PBE0-D3(BJ)/SMD//B3LYP-D4 predicts that the Si-N cleavage reaction in silicon nitride wet etching by aqueous H<sub>2</sub>PO<sub>4</sub>⁻ (model cluster SiF<sub>3</sub>-NHSiH<sub>3</sub>) (3 additional explicit H₂O, etchant at 1 mol L⁻¹, associative reaction path) (remark: this method missed its lab check; the change with temperature is unreliable; ωB97M-V's Si-N barriers are far below those from measured etch rates) has a log10 of the Eyring rate per bond in s⁻¹ (80 °C, 1 mol/L of etchant) of 7.4 and a log10 of the Eyring rate per bond in s⁻¹ (160 °C, 1 mol/L of etchant) of 7.4. PBE0-D3(BJ)/SMD//B3LYP-D4 predicts that H<sub>3</sub>PO<sub>4</sub>-promoted hydrolytic cleavage of the Si–O bond of Si(NHSiH<sub>3</sub>)(OSiH<sub>3</sub>)(OH)-OSiH<sub>3</sub> (a cluster representing silicon oxynitride) in water (3 additional explicit H₂O, etchant at 1 mol L⁻¹, associative reaction path) (remark: this method missed its lab check; the change with temperature is unreliable) has a log10 of the Eyring rate per bond in s⁻¹ (80 °C, 1 mol/L of etchant) of -0.8 and a log10 of the Eyring rate per bond in s⁻¹ (160 °C, 1 mol/L of etchant) of -0.3. LC-ωPBE-D3(BJ)/SMD//B3LYP-D4 gives the aqueous cleavage of the Sb-O bond of Sb(OH)2-OSb(OH)2 (a cluster model of the native oxide of a III-V compound of Sb) by HF2⁻ (3 further explicit waters, etchant at 1 mol/L, associative path) (remark: this method missed its lab check; the change with temperature is unreliable) a log10 of the Eyring rate per bond in s⁻¹ (80 °C, 1 mol/L of etchant) of 6.4. LC-ωPBE-D3(BJ)/SMD//B3LYP-D4 gives the wet-etch step in which aqueous HF cleaves the Ge-H bond of SiGe (modeled as the cluster GeH(SiH<sub>3</sub>)F-H) (3 additional explicit H₂O, etchant at 1 mol L⁻¹, associative reaction path) (remark: this method missed its lab check; the change with temperature is unreliable; ωB97M-V's barriers for Ge and SiGe are far above those from measured etch rates) a log10 of the Eyring rate per bond in s⁻¹ (80 °C, 1 mol/L of etchant) of -7.5. LC-ωPBE-D3(BJ)/SMD//B3LYP-D4 gives Si-O bond breaking by H<sub>3</sub>PO<sub>4</sub>(aq) in SiO<sub>2</sub> modeled as a Si(OSiH<sub>3</sub>)(OH)<sub>2</sub>-OSiH<sub>3</sub> cluster (3 additional explicit H₂O, etchant at 1 mol L⁻¹, associative reaction path) (remark: this method missed its lab check; the change with temperature is unreliable) a log10 of the Eyring rate per bond in s⁻¹ (80 °C, 1 mol/L of etchant) of 1.4 and a log10 of the Eyring rate per bond in s⁻¹ (160 °C, 1 mol/L of etchant) of 1.3. ωB97M-V/C-PCM//B3LYP-D4 gives the breaking of the Si-O bond in a cluster model of SiO<sub>2</sub>, Si(OSiH<sub>3</sub>)(OH)<sub>2</sub>-OSiH<sub>3</sub>, on reaction with NH<sub>2</sub>O⁻ in the aqueous phase (3 additional explicit H₂O, etchant at 1 mol L⁻¹, associative reaction path) (remark: this method missed its lab check; the change with temperature is unreliable) a log10 of the Eyring rate per bond in s⁻¹ (80 °C, 1 mol/L of etchant) of 4.0. PBE0-D3(BJ)/SMD//B3LYP-D4 gives the aqueous cleavage of the Si-C bond of SiF3-CH3 (a cluster model of a low-k organosilicate) by water (4 further explicit waters, in pure water, associative path) (remark: this method missed its lab check; the change with temperature is unreliable) a log10 of the Eyring rate per bond in s⁻¹ (80 °C, in pure water) of -10.6 and a log10 of the Eyring rate per bond in s⁻¹ (160 °C, in pure water) of -8.1. DLPNO-CCSD(T)/CBS//B3LYP-D4 plus ωB97M-V/SMD solvation gives Si–O bond scission by water in the aqueous phase for silicon oxynitride modeled as the Si(NH<sub>2</sub>)<sub>2</sub>(OH)-OSiH<sub>3</sub> cluster (associative pathway in pure water, 3 extra explicit H2O) (remark: this method missed its lab check; the change with temperature is unreliable; probably overstates the barrier, as another protonated group would leave first) a log10 of the Eyring rate per bond in s⁻¹ (80 °C, in pure water) of 0.9 and a log10 of the Eyring rate per bond in s⁻¹ (160 °C, in pure water) of 1.5. LC-ωPBE-D3(BJ)/SMD//B3LYP-D4 gives Si-N hydrolysis in Si(OH)<sub>3</sub>-N(SiH<sub>3</sub>)<sub>2</sub> (SiN cluster model, aqueous, ethylenediamine-assisted) (3 additional explicit H₂O, etchant at 1 mol L⁻¹, associative reaction path) (remark: this method missed its lab check; the change with temperature is unreliable; ωB97M-V's Si-N barriers are far below those from measured etch rates) a log10 of the Eyring rate per bond in s⁻¹ (80 °C, 1 mol/L of etchant) of 2.2. DLPNO-CCSD(T)/CBS//B3LYP-D4 plus ωB97M-V/SMD solvation gives the acidic hydrolysis of SiCl<sub>2</sub>(OH)-Cl with H<sub>3</sub>O⁺ in aqueous solution (Si–Cl bond scission) (3 additional explicit H₂O, etchant at 1 mol L⁻¹, associative reaction path) (remark: this method missed its lab check; the change with temperature is unreliable; probably too high, as the hydronium must stay beside the bond) a log10 of the Eyring rate per bond in s⁻¹ (80 °C, 1 mol/L of etchant) of -0.4 and a log10 of the Eyring rate per bond in s⁻¹ (160 °C, 1 mol/L of etchant) of 0.1. PBE0-D3(BJ)/SMD//B3LYP-D4 predicts that aqueous Al-O scission with F⁻ as the etching species (Al(OH)F(H<sub>2</sub>O)-OAl(OH)<sub>2</sub>(H<sub>2</sub>O) cluster for Al<sub>2</sub>O<sub>3</sub>) (3 additional explicit H₂O, etchant at 1 mol L⁻¹, path starting with binding of the new group at the metal center) (remark: this method missed its lab check; the change with temperature is unreliable; the metal has fewer neighbors than in many solids, so may react far more easily than its film; the metal may hold too few waters; ωB97M-V's barriers on metals are below measured ones; forms with a further bridge, which can be much lower, were left out) has a log10 of the Eyring rate per bond in s⁻¹ (80 °C, 1 mol/L of etchant) of 8.7. PBE0-D3(BJ)/SMD//B3LYP-D4 predicts that cleavage of the Si–O bond in Si(CH<sub>3</sub>)<sub>2</sub>F-OSiH<sub>3</sub>, a molecular model of low-k organosilicate glass, by the HF<sub>2</sub>⁻ ion in water (3 additional explicit H₂O, etchant at 1 mol L⁻¹, associative reaction path) (remark: this method missed its lab check; the change with temperature is unreliable) has a log10 of the Eyring rate per bond in s⁻¹ (80 °C, 1 mol/L of etchant) of 1.5.